First-principles data

[DFT (PBEsol)] Ge1 Pt2 Y1 in #194, (112̄0)-oriented surface, 10.8 Å slab: electronic density of states near the Fermi level (within about 0.2 eV) = 0.509 states/eV per atom
[DFT (PBEsol)] Cu1 Ni1 Sc1 in #107, palladium-on-copper substitution, on 1 of 9 sublattice sites: substitutional energy = -0.70 eV
[DFT (r2SCAN)] Zr2NiS4 in Cm, (010) surface, 5.5 Å film: EA = 4.42 eV
[rev-vdW-DF2] Ba1 Ge2 Sn2 in #139, calcium-on-barium substitution, on 1 of 5 sublattice sites: electronic density of states near the Fermi level (within about 0.4 eV) = 0.439 states/eV per atom
[HSEsol] CaH2PbO2Br2 in Cm: calculated band gap = 4.09 eV
[M06-HF] HgCd3S2Se2 in Cm: calculated band gap = 5.78 eV
[DFT (r2SCAN)] A15 Nb₃Te, iodine-on-tellurium substitution, on 1 of 8 sublattice sites: substitutional energy = 2.19 eV
[hybrid DFT (HSE06)] Au5 La1 Y4 in #123, (110)-oriented surface, 7.5 Å slab: WF = 3.18 eV